Computed values

K2NaInF6 [I4/m]; PBEsol; minimum optical phonon frequency ω_min at the Γ point (imaginary modes negative) -35.01 1/cm
MgCd5S6 [Cm], -1.2% biaxial strain in the (010) plane; r2SCAN; V/N 24.6 Å³/atom